Simulation summary

Within r2SCAN, Sc-doped layered hexagonal GaN (58.3% of cation sites, layers held flat) (zero external stress, random alloy modelled by one Sc28Ga20N48 SQS) is found to have a lattice parameter a of 3.558 Å and a c of 4.513 Å.

Dy/Ta co-substituted anatase TiO2 with 1 Dy and 1 Ta on the Ti sublattice per 8 f.u. (relaxed to zero stress, lowest-energy configuration sampled, SG P1, axes as in ideal anatase, a ≤ b) was studied in r2SCAN+rVV10 (remark: not checked against measurements), where its lattice parameter a equals 3.784 Å, its cell length b equals 3.844 Å, its lattice constant c equals 10.100 Å, its formula-unit volume equals 36.73 Å^3 and its largest deviation of α, β or γ from 90° equals 0.4 deg.

Within LDA, wurtzite GaN with In on 50% of the cation sites (stress-free, one quasi-random Ga24In24N48 cell) (remark: not checked against measurements) is found to have a lattice parameter a of 3.327 Å and a c of 5.396 Å.

Within r2SCAN, Ga-doped layered hexagonal Al0.75Sc0.25N (33.3% of cation sites, layers held flat) (zero external stress, random alloy modelled by one Al20Ga16Sc12N48 SQS) is found to have a lattice parameter a of 3.408 Å and a c of 4.399 Å.